Simulation summary

When a neutral Ge-on-Pd antisite (5-fold site) in La2Pd3Ge5 (C2/c) (40-atom cell) is calculated with DFT-r2SCAN, the mean radial shift ⟨Δr⟩ of the defect's first neighbours (negative if inward) is 0.090 angstrom and the largest displacement of a host atom is 0.148 angstrom.

We ran DFT-r2SCAN on the neutral point defect Vac(S) in Rb₂Mn₃S₄ (Ibam) (36-site supercell) (remark: not the ground state) and found that its mean radial shift ⟨Δr⟩ of the defect's first neighbours (negative if inward) is -0.182 angstrom and its largest displacement of a host atom is 0.369 angstrom.

When a neutral O vacancy (site 2 of 2) in La2RuIrP2O2 (P-4m2) (32-atom cell) is calculated with DFT-r2SCAN, the mean radial shift ⟨Δr⟩ of the defect's first neighbours (negative if inward) is 0.152 angstrom and the largest displacement of a host atom is 0.160 angstrom.

We ran DFT-r2SCAN on the neutral point defect Sb(Ga) (site 1 of 3) in ordered In₀.₂₅Ga₀.₇₅Sb (Pm) (32-site supercell) and found that its mean radial shift ⟨Δr⟩ of the defect's first neighbours (negative if inward) is 0.266 angstrom and its largest displacement of a host atom is 0.408 angstrom.

When the neutral point defect Vac(Pt) (site 2 of 5) in MoCrPt₁₄ (P4/mmm) (32-site supercell) is calculated with DFT-r2SCAN, the mean radial shift ⟨Δr⟩ of the defect's first neighbours (negative if inward) is -0.044 angstrom and the largest displacement of a host atom is 0.065 angstrom.

When the neutral point defect Vac(As) (site 4 of 4) in InGa₄NAs₄ (Cm) (30-site supercell) is calculated with DFT-r2SCAN, the mean radial shift ⟨Δr⟩ of the defect's first neighbours (negative if inward) is -0.247 angstrom and the largest displacement of a host atom is 0.545 angstrom.

When the neutral point defect Vac(Ga) (site 2 of 4) in Ga₄BAs₃Sb₂ (Cm) (30-site supercell) is calculated with DFT-r2SCAN, the mean radial shift ⟨Δr⟩ of the defect's first neighbours (negative if inward) is -0.208 angstrom and the largest displacement of a host atom is 0.237 angstrom.

We ran DFT-r2SCAN on a neutral S vacancy in Mo3InS3 (P63/m) (28-atom cell) and found that its mean radial shift ⟨Δr⟩ of the defect's first neighbours (negative if inward) is -0.015 angstrom and its largest displacement of a host atom is 0.196 angstrom.

When a neutral Au-on-Bi antisite in Au2Ag2SnBi (I4mm) (30-atom cell) is calculated with DFT-r2SCAN, the mean radial shift ⟨Δr⟩ of the defect's first neighbours (negative if inward) is -0.084 angstrom and the largest displacement of a host atom is 0.209 angstrom.

When the neutral point defect Vac(Na) in sodium gadolinium sulfide (R3̄m) (28-site supercell) is calculated with DFT-PBEsol, the mean radial shift ⟨Δr⟩ of the defect's first neighbours (negative if inward) is 0.053 angstrom and the largest displacement of a host atom is 0.054 angstrom.

We ran DFT-r2SCAN on the neutral point defect Vac(Pt) (site 3 of 4) in Nb₂CrPt₉ (P4/mmm) (24-site supercell) and found that its mean radial shift ⟨Δr⟩ of the defect's first neighbours (negative if inward) is -0.039 angstrom and its largest displacement of a host atom is 0.070 angstrom.

We ran DFT-PBEsol on the neutral point defect Vac(Mn) (site 1 of 2) in Mn₂Ni (Pnma) (24-site supercell) (remark: doubtful) and found that its mean radial shift ⟨Δr⟩ of the defect's first neighbours (negative if inward) is -0.027 angstrom and its largest displacement of a host atom is 0.124 angstrom.

When the neutral point defect Vac(N) (site 1 of 4) in Sc₅InN₆ (Pmmm) (24-site supercell) is calculated with DFT-r2SCAN, the mean radial shift ⟨Δr⟩ of the defect's first neighbours (negative if inward) is 0.057 angstrom and the largest displacement of a host atom is 0.127 angstrom.

When the neutral point defect Va(V) (site 1 of 3) in NbV₃O₈ (Pm) (24-site supercell) is calculated with DFT-PBEsol, the mean radial shift ⟨Δr⟩ of the defect's first neighbours (negative if inward) is 0.254 angstrom and the largest displacement of a host atom is 0.623 angstrom.

We ran DFT-PBEsol on the neutral point defect S(V) in VSnS₄ (P2₁/c) (24-site supercell) and found that its mean radial shift ⟨Δr⟩ of the defect's first neighbours (negative if inward) is 0.145 angstrom and its largest displacement of a host atom is 0.978 angstrom.

We ran DFT-r2SCAN on the neutral point defect Vac(Ti) in Ti₄PdS₈ (F4̄3m) (52-site supercell) and found that its mean radial shift ⟨Δr⟩ of the defect's first neighbours (negative if inward) is 0.126 angstrom and its largest displacement of a host atom is 0.171 angstrom.